{"formula": "orthorhombic Cu2HgGeS2Se2", "sg": "Fmm2", "case": "(1 1 0) surface plane, film thickness 11.2 Å", "xc": "HSE06", "calculated lowest direct bandgap [eV]": 0.322}
{"formula": "orthorhombic ZrTiSi4", "sg": "Pmma", "xc": "PBEsol+DMFT", "calculated VBM–CBM gap [eV]": 0.00}